Calculated properties

Q: What does r2SCAN+rVV10 give for an F atom (bonded to Xe, and to Hf of the surface) of intact adsorbed XeF2 on surface-hydroxylated m-HfO<sub>2</sub>(001) (7.6 OH_br/nm²) (coverage 0.95 × 10¹⁴ cm⁻²) (remark: at best metastable, as a reacted form is lower)?
A: The F–Xe bond length is 2.08 Å, the distance from adsorbate F to the bonded surface Hf atom is 2.35 Å and the perpendicular height above the outermost heavy atom of the adsorbate-free substrate is 0.9 Å.